Simulation summary

compound, symmetry, system, method, DOS near EF (about ±0.4 eV) [states/eV per atom]
Ag8As, I4/mmm, -, rVV10, 0.306
tetragonal Ti2Pt9Ge, No. 123, "platinum-site nickel (Ni_Pt) (site 1 of 4), 1/18 substitution", HSEsol, 0.279
orthorhombic NbW2CN2, No. 38, "nitrogen-site oxygen (O_N) (next to 2 Nb and 4 W), 25% O-doped", LAK, 0.367
monoclinic TaTiCo3Ru3, No. 6, -, HSE06, 0.725